formula	symmetry	theory	result
CsBiFeCl6	C2, no. 5	r²SCAN+U+rVV10	mean atomic volume 33.7 A^3/atom
SrY2TiN4	Cmcm	DFT-r2SCAN	energy above the hull (EAH) 83 meV atom⁻¹; E_coh 5.94 eV/atom; theoretical density 5.00 g/cm^3
Sr3AgAl4	Pmmn, no. 59	DFT-r2SCAN	elastic stiffness constant C11 70.9 GPa; elastic stiffness constant C12 23.7 GPa; elastic stiffness constant C13 31.0 GPa; elastic stiffness constant C22 52.8 GPa; elastic stiffness constant C23 15.6 GPa; elastic stiffness constant C33 79.5 GPa
Ta6Rh5Pt	Immm, no. 71	DFT-r2SCAN	L* 81; a* -4; b* 1; colour coordinate C* (CIELAB) 4
Ti3VGa2	P-3m1, no. 164	DFT-r2SCAN	bulk elastic modulus 125 GPa
NiPtZn2	P4/mmm, no. 123	DFT-r2SCAN	L* 81; a* 1; b* 4; colour coordinate C* (CIELAB) 4
CuAg9	Pmmm, no. 47	DFT-r2SCAN	width of the hyperbolic region 0.00 eV; absorptive part ε2 of the interband dielectric function averaged from 800 to 2500 nm 0.97
Mg2FeRuO6	R3, no. 146	r²SCAN+U	rigidity modulus 89.8 GPa; Young's modulus of elasticity 231 GPa; Poisson's ratio σ 0.29; theoretical density 4.89 g/cm^3; incompressibility K 181 GPa; Ranganathan–Ostoja-Starzewski anisotropy index 0.08